Calculated properties

1. monoclinic Li$_2$CuTeS$_3$I (space group Cm, no. 8), +2% biaxial strain in the (010) plane: GGA-PBE unit-cell edge length a 8.961 Å, lattice parameter b 7.553 Å, mass per unit volume 3.557 g/cm^3, average nearest-neighbor distance 2.429 Å, minimum first-shell distance around Li 2.538 Å
2. orthorhombic AlBN$_2$ (space group Amm2, no. 38): PBE+D3(BJ) volume per atom 10 Å^3/atom
3. tetragonal LiFeF$_4$ (space group I4$_1$/amd, no. 141): PBE+U (remark: not the ground state) volume per atom 12 Å^3/atom
4. Sb2Ga2PAs3 (space group R3m): GGA-PBEsol formation energy 0.0 eV per atom